First-principles data

Calculations on the neutral H interstitial in Ga₈Se₇S (space group P3m1) (48-atom cell, from the pure elements) with PBE+D3(BJ) yield a formation enthalpy of 1.5 eV.